DFT results

PET-MAD-S 1.6+D3(BJ) (machine-learned potential) run on Be2YN2Cl (P-6m2, hexagonal) finished: volume = 11.6 Å³ per atom
MACE-MPA-0 (machine-learned potential) run on GeBiSbTe4 (I-4m2) (remark: without LO-TO splitting) finished: top zone-centre optical mode = 113 cm-1
MACE-MPA-0 (machine-learned potential) run on AlSbO3 (Pm-3m, cubic) finished: bulk modulus K = 188 GPa
PBE run on Cs2Cd2Cl3I3 (P-4m2) finished: volume = 37.4 Å³ per atom
PET-OMat-S (machine-learned potential) run on Hf3CN2 (P-3m1), +2% uniaxial strain along [0001] finished: total energy per atom referenced to zero strain = 5.021 meV per atom, uniaxial stress σ (positive in tension) = 6.744 GPa
PBE+U run on NaAuCo2O3 (P212121) finished: largest atomic spin magnetic moment = 2.630 μ_B
vdW-DF-cx run on Sn2Si4C3Ge3 (P3m1, trigonal), P = 4 GPa finished: DOS near EF (about ±0.4 eV) = 0.267 states/eV per atom
PW91 run on MnFe2Ni3 (P2/m) finished: DOS near EF (about ±0.2 eV) = 0.778 states/eV per atom, spin polarisation in the vicinity of the Fermi level = -25.30 %, largest atomic spin magnetic moment = 3.092 μ_B
AM05 run on antiperovskite Ca3PbO, uniaxial ε_[110] = +2%, ε⊥ = 0 (remark: without LO-TO splitting) finished: top zone-centre optical mode = 284 cm-1
PBE run on Ni6B2Sn5 (P-62m, hexagonal) finished: largest atomic spin magnetic moment = 0.000 μ_B
PBEsol run on GaTe, sheet, -1% biaxial strain in its plane finished: EA = 3.47 eV
MACE-MPA-0 (machine-learned potential) run on Pb4Nb2O9 (P-3m1, trigonal) finished: volume = 16.6 Å³ per atom
GLLB-SC run on BaSr2MgGe2O8 (P-3m1, trigonal), -4.5% biaxial strain parallel to (0001), zero out-of-plane strain (remark: doubtful) finished: mh* (harmonic average over directions) = 1.740 m₀
r²SCAN+SOC run on CoSb6Te2 (P-62m), at 1 GPa finished: calculated band-gap energy = 0.00 eV
r2SCAN run on Pb2CdH6 (I4/mmm, tetragonal) finished: volume = 12.7 Å³ per atom
PBEsol run on Cs4HgP2 (R-3m, rhombohedral) finished: bulk modulus K = 14 GPa
HSE06@PBE run on Y2TaNbO8 (P-4m2) finished: calculated band-gap energy = 3.86 eV
LDA run on TiN (P6_3/mmc, hexagonal) (remark: doubtful: it includes the strain energy of another functional's geometry) finished: formation energy per atom = -2.11 eV atom⁻¹ [lab value: TiN (face-centred cubic, Fm-3m): formation enthalpy = -80.5 kcal/mol]
PBE+D4 run on MgCdZn3S5 (R3m) finished: effective mass of electrons = 0.18 m₀
WC run on CoGe3 (P4_2/mnm, tetragonal) (remark: doubtful: it includes the strain energy of another functional's geometry) finished: formation energy per atom = 0.12 eV atom⁻¹
vdW-DF run on CuAu-ordered Ga0.5Al0.5N (P-4m2, tetragonal), (001) biaxial strain, ε = +1% finished: lowest q = 0 optical phonon frequency ν_opt (minus sign if imaginary) = 250.8 cm-1
optB86b-vdW run on theta-Al2Cu (I4/mcm) finished: DOS near EF (about ±0.4 eV) = 0.346 states/eV per atom
PBE run on Ta5P6 (P6_3/mcm, hexagonal) finished: crystal density = 9.740 g/cc, avg. NN distance rNN = 2.508 Å, a-axis lattice constant = 6.043 Å, lattice parameter c = 11.76 Å, avg. NN distance at the P site (5 neighbors) = 2.525 Å
PET-OMAD-S (machine-learned potential) run on TaNb2N3 (Pmn2_1, orthorhombic), (001) biaxial strain, ε = +1.6% finished: volume = 10.9 Å³ per atom